First-principles data

Compound & Space group & Functional & Theoretical band gap [eV] \\
\hline
Na3Cd2AuO6 & C2/m & DFT-HSE06 & 2.9 \\
Ca$_2$MnScO$_6$ & P2$_1$/c, monoclinic & r2SCAN+U & 0.0 \\